Simulation summary

1. Mg2Sc3CrS8 [R-3m]: r2SCAN meta-GGA minimum Mg–S interatomic distance 2.41 Å, minimum Cr–S interatomic distance 2.47 Å, minimum Sc–S interatomic distance 2.56 Å
2. intermetallic CrFe2Ir9 [No. 123]: r2SCAN meta-GGA minimum Fe–Ir interatomic distance 2.66 Å, minimum Cr–Ir interatomic distance 2.68 Å, shortest Ir–Ir bond length 2.68 Å
3. magnesium mercury fluoride Mg2HgF6 [No. 162]: r2SCAN meta-GGA minimum Mg–F interatomic distance 1.98 Å, minimum Hg–F interatomic distance 2.32 Å
4. intermetallic FeNi2Ir3 [No. 12]: r2SCAN meta-GGA minimum Ni–Ir interatomic distance 2.58 Å, minimum Fe–Ir interatomic distance 2.59 Å
5. nickel tin boride Ni5SnB [No. 123]: r2SCAN meta-GGA minimum Ni–B interatomic distance 2.12 Å, minimum Ni–Sn interatomic distance 2.51 Å
6. dysprosium silver telluride DyAgTe2 [No. 113]: r²SCAN+rVV10 minimum Ag–Te interatomic distance 2.88 Å, minimum Dy–Te interatomic distance 3.01 Å
7. YAu4In [Cmmm]: r2SCAN meta-GGA shortest Au–Au bond length 2.93 Å, minimum Au–In interatomic distance 2.97 Å, minimum Y–Au interatomic distance 2.97 Å
8. RuOBr2 [No. 71]: r²SCAN+rVV10 minimum Ru–O interatomic distance 1.84 Å, minimum Ru–Br interatomic distance 2.53 Å